{"formula": "the reaction Ti(C2H5)Cl3* → TiCl3* + C2H5* on Al-terminated γ-TiAl(110)", "xc": "rev-vdW-DF2", "length of the breaking Ti-C bond in the transition state [Å]": 3.75, "rigid-slab imaginary frequency at the first-order saddle point, given as a positive number [1/cm]": 63, "net charge on the adsorbate at the saddle point (Bader partitioning) [e]": -1.90, "ΔZPE‡ (forward) [eV]": -0.06}